Computed values

Compound	Space group	Case	Functional	Remark	Lowest principal value of the elastic dipole difference, saddle point minus orientation-averaged ground state (positive = expansive) [eV]	Intermediate principal value of the saddle-point elastic dipole tensor relative to the orientation-averaged ground state (positive = expansive) [eV]	Maximum eigenvalue of the elastic dipole difference P_saddle − ⟨Pgs⟩, with ⟨ ⟩ the average over orientations (positive = expansive) [eV]
3C-silicon carbide	-	H diffusing interstitially, path: the lowest for long-range travel, charge +1	DFT (PBEsol)	not checked against measurements	-5.9	1.5	1.7
HfO2	Pca21	H migration by the interstitial mechanism, path: the lowest for long-range travel along one line, charge -1	DFT (PBEsol)	not checked against measurements	-13.6	-1.6	5.7